formula  space group  system  functional  remark  result
Sc<sub>6</sub>NiGa<sub>5</sub> (010)  Cmmm  13.9 Å film  DFT-HSE06  doubtful: the result may have an error that comes from the set-up or the analysis  work function Φ 3.88 eV
VW2Si6  C222  neutral C interstitial, 36-atom cell, from the pure elements  r2SCAN+SOC  -  ΔE<sub>f</sub> 4.46 eV